Simulation summary

CuNiTe (No. 216), -1% (001) biaxial strain by HISS+SOC (remark: without LO-TO splitting) → ω_max(Γ) 228 1/cm